Computed values

formula	case	method	remark	min. Si-Ni bond distance [Å]	largest bonded Si–Ni distance [Å]	bonded Si–Si distance [Å]	d(Si–Cr_ads) [Å]
clean NiSi(010) surface (indexed in Pnma with b as the shortest axis)	surface Si atom (bonded to 4 Ni and Si, and to Cr of the adsorbate; 0.2 Å above the adsorbate-free surface's top heavy atom) beside reacted Cr(CO)6 (split into C5CrO5 (on Ni and Si) and CO (on Ni)), coverage 0.89 per nm²	r2SCAN+rVV10	the thin slab distorts; the surface is metastable, as it has a lower form; other products may be lower	2.32	2.49	2.47	2.63